formula & case & functional & remark & result \\
\hline
bare β-Si3N4(10-10) & surface N atom (bonded to 3 Si; 2.0 Å below the adsorbate-free surface's top heavy atom; N-Si 1.73 to 1.75 Å) beside intact adsorbed O3, coverage 0.76 per nm² & PBEsol ΔSCF on r2SCAN+rVV10 geometries & its lab check passed, but had no case like this; a bond of the surface opens & binding energy E$_b$ of the nitrogen 1s level with respect to the vacuum level of the surface without adsorbates (calibrated to one measured line) 403.26 eV; N 1s BE shift from the substrate signal -0.40 eV \\
clean GaN(10$\bar{1}$0) slab & surface N atom (bonded to 3 Ga, and to Ge of the adsorbate; level with the adsorbate-free surface's top heavy atom) beside reacted GeH4 (split into GeH3 (on N) and H (on Ga)), coverage = 1.01/nm2 & r2SCAN ΔSCF on r2SCAN+rVV10 geometries & its lab check passed, but had no case like this; other products may be lower & binding energy E$_b$ of the nitrogen 1s level with respect to the vacuum level of the surface without adsorbates (calibrated to one measured line) 402.37 eV; N 1s BE shift from the substrate signal 0.58 eV; ΔBE_initial(N 1s) vs. substrate peak 0.32 eV; final-state contribution to the N 1s core-level shift relative to the substrate peak 0.26 eV \\
hydroxylated (001) face of monoclinic-phase HfO$_2$ bearing 7.6 bridging OH groups per square nanometer & N atom (in C8H25N4Sn; bonded to 2 C and Sn; accepting an H bond from O) of reacted Sn(NMe2)4 (turned into C8H25N4Sn (with H from the slab, on Hf and O)), coverage = 0.95/nm2 & HSE06 ΔSCF on r2SCAN+rVV10 geometries & its lab check passed, but had no case like this; other products may be lower & binding energy E$_b$ of the nitrogen 1s level with respect to the vacuum level of the surface without adsorbates (calibrated to one measured line) 403.40 eV \\
(101) face of alpha-cristobalite SiO$_2$ carrying 4.9 hydroxyls per square nanometre as single silanols & N atom (in C10H26MoN3O; bonded to C and Mo) of the adsorbed product of the step O-Mo(NtBu)2(NMe2)* + H2O → O-Mo(NtBu)(NHtBu)(NMe2)(OH)* (earlier: Mo(NtBu)2(NMe2)2 binds at O-H and loses NMe2 as HNMe2), coverage = 0.61/nm2 & PBEsol ΔSCF on r2SCAN+rVV10 geometries & its lab check passed, but had no case like this; the product may have lower forms & binding energy E$_b$ of the nitrogen 1s level with respect to the vacuum level of the surface without adsorbates (calibrated to one measured line) 403.87 eV \\
clean, dimerized Si$_{0.5}$Ge$_{0.5}$(100) with p(2x2) dimer buckling & N atom (in FN; bonded to F, and to Si and Ge of the surface) of reacted NF3 (split into FN (on Ge and Si), F (on Si) and F (on Ge)), coverage = 0.82/nm2 & PBEsol ΔSCF on r2SCAN+rVV10 geometries & one random arrangement of the alloy; other products may be lower; less sure, as electrons probably drifted into a level that the hole pulls down & binding energy E$_b$ of the nitrogen 1s level with respect to the vacuum level of the surface without adsorbates (calibrated to one measured line) 403.75 eV \\